First-principles data

Within Meep, on r2SCAN with the gap of HSE06, trigonal SrMg2N2 (P-3m1, No. 164) (gap: HSE06, wavelength: 197, period: 100, width: 30, height: 150) is found to have a 197 nm extinction ratio as a wire-grid polarizer of 44.9 dB and a WGP transmittance at 197 nm of 28 %.